{"compound": "GaNiTi", "space_group": "P-62m, no. 189", "method": "DFT-r2SCAN", "Neel temperature [K]": 18, "mean field temperature [K]": 70, "Curie Weiss temperature [K]": 61}